Simulation summary

Crystal	Space group	Method	Result
NiPdSi2	Pmc21	DFT (r2SCAN)	bulk modulus B 172 GPa
Hf2Pt4Zn3	C2/m	DFT (r2SCAN)	400–700 nm absorption cross section per volume of a sphere in water in the small-particle limit 14 μm²/μm³; 700–1350 nm absorption cross section per volume of a sphere in water in the small-particle limit 4.3 μm²/μm³
C12H17N3O2	P-1	r²SCAN+rVV10	cell volume per atom 9 Å^3/atom
ZnVSiO5	P-1	r²SCAN+U shifted to the HSE06 gap	n∞ 2.03; high-frequency dielectric constant 4.13; RI at 589 nm 2.12; Δn (long-wavelength limit) 0.267; refractive-index anisotropy at 589 nm 0.345; νd 13
C16H17NO4	P2_1	r²SCAN+rVV10	N 2p orbital occupancy per atom 3.8; DOS-weighted average of E − E_VBM over occupied N 2p states -5.14 eV
NiIrVS4	Imma	DFT (r2SCAN)	Ni 3d orbital occupancy per atom 8.6; occupied Ni 3d band centre relative to EF -2.11 eV; Ir 5d orbital occupancy per atom 7.5; occupied Ir 5d band centre relative to EF -3.10 eV; V 3d orbital occupancy per atom 3.7; occupied V 3d band centre relative to EF -2.04 eV
Cu3Co3S8	R-3m	DFT (r2SCAN)	Cu 3d orbital occupancy per atom 9.5; occupied Cu 3d band centre relative to EF -3.11 eV; Co 3d orbital occupancy per atom 7.6; occupied Co 3d band centre relative to EF -2.00 eV; S 3p orbital occupancy per atom 4.6; occupied S 3p band centre relative to EF -3.97 eV
Hf2NbTe	P4/mmm	DFT (r2SCAN)	interband ε2 at 3 eV 15; interband ε2 at 5 eV 12
Sr2ScRuO6	Fm-3m	r²SCAN shifted to the HSE06 gap	n∞ 2.32; high-frequency dielectric constant 5.36; RI at 589 nm 2.52; energy at which direct absorption first reaches 1 per micrometre 2.85 eV; computed excess of the optical onset over the energy gap 0.95 eV; energy at which direct absorption first reaches 10 per micrometre 2.95 eV
C14H11N3S2	P-1	r²SCAN+rVV10	energy spacing of the two uppermost valence bands 0.04 eV
delafossite CuCoO2	R-3m	r²SCAN+U	electron DOS mass mde 2.9 m_e; Nc at 300 K 1.2e+20 cm⁻³; energy difference between the first and second conduction bands 1.28 eV; hole effective mass mp* 3.7 m_e; mh* (DOS) 28 m_e; effective density of states for holes at T = 300 K 3.7e+21 cm⁻³
CrMnGaC	R3m	DFT (r2SCAN)	mean Bader effective charge QB of Cr 0.92 e; mean Bader effective charge QB of Mn 0.85 e; mean Bader effective charge QB of Ga -0.29 e; mean Bader effective charge QB of C -1.48 e